Simulation summary

## UTcC2 in Pnma, orthorhombic, nitrogen dopant on a carbon site (next to 2 Tc and 4 U), 6.25% N substitution
BEEF-vdW results
mean density of states in a window of roughly ±0.4 eV centred on EF: 1.339 states/eV per atom

## BaCu2Se2(11-20) in P-3m1, trigonal, thickness t = 8.3 Å
PET-MAD-S 1.6 (machine-learned potential) results
surface energy σ: 0.36 J/m2